Calculated properties

Crystal; Symmetry; Functional; Maximum local moment m_max [μ_B]; Volume magnetization μ_0M [T]; E(lowest non-FM order) − E(FM) [meV per magnetic atom]
Ni2Ir2S5; Pbcn; r2SCAN+rVV10; 1.06; 0.00; -167